Computed values

At the DFT (PBEsol) level, the Sr-Mg-Ag compound SrMg3Ag2 (P6/mmm) shows an atomic volume of 23.5 A^3/atom.
At the DFT (PBEsol) level, the Hf-Cr compound HfCr2 (Fd-3m) shows an atomic volume of 14.3 A^3/atom.
According to PET-OMat-S (machine-learned potential), Hf2ZrScNb4 (Cmm2) (2 + 2 superlattice) has an atomic volume of 20.6 A^3/atom.
According to RPA@r2SCAN, chromium cobalt nickel boride (Cr4CoNiB4) (Pmmm) (SL with (m, n) = (1, 1)) has a formation energy from the elements of -0.34 eV/atom.
According to HSE06 hybrid DFT, calcium vanadium oxide (Ca2VO3) (P-3m1) (remark: not the ground state) has a calculated bandgap of 2.12 eV.
According to SevenNet-l3i5 (machine-learned potential), PtInSi (P4/nmm) has a formation energy from the elements of -0.47 eV/atom.
At the HSE06 hybrid DFT level, zirconium gallium carbide (Zr2GaC) (R3m) shows a near-Fermi-level density of states (DOS, window half-width ≈ 0.4 eV) of 0.295 states/eV per atom.
According to HSE06 hybrid DFT, Fe2TiSi (Fm-3m) has an atomic volume of 11.1 A^3/atom.
At the Stillinger-Weber (force field) level, Zn2Cd2SeTe3 (R3m) (4 + 4 superlattice) shows an atomic volume of 29.5 A^3/atom.
At the PET-OMat-S (machine-learned potential) level, the Nb-Zn-Cd compound NbZnCd2 (P4/mmm) shows a Hill shear modulus of 54.09 GPa, an E_VRH of 136.9 GPa, a C11 of 146.7 GPa, a C12 of 61.36 GPa, a C13 of 78.29 GPa and a C33 of 150.8 GPa.
According to r2SCAN meta-GGA, molybdenum tungsten nitride (MoWN2) (P-6m2) (SL with (m, n) = (3, 3)) has a volumetric mass density of 12.54 g/cm3, an average nearest-neighbor distance ⟨dNN⟩ of 2.176 Å, a unit-cell edge length a of 2.861 Å, a unit cell dimension c of 17.25 Å, a mean W–neighbor distance (6 nearest neighbors) of 2.183 Å and a mean Mo–neighbor distance (6 nearest neighbors) of 2.197 Å.
At the r2SCAN meta-GGA level, titanium tantalum niobium carbide (Ti2TaNbC3) (Cm) (SL with (m, n) = (1, 1)) shows a near-Fermi-level density of states (DOS, window half-width ≈ 0.4 eV) of 0.362 states/eV per atom.
According to r2SCAN+D3(BJ), zirconium niobium molybdenum sulfide (ZrNb2MoS8) (Cm) has an atomic volume of 19.7 A^3/atom.
According to HSE06 hybrid DFT, NaAgCdS2 (P3m1) has a formation energy from the elements of -0.69 eV/atom.
At the HSE06 hybrid DFT level, MgAt2 (I-42d) shows a calculated bandgap of 3.55 eV.
According to DFT (PBEsol), MgGeAs2 (I-42d) has an atomic volume of 24.6 A^3/atom.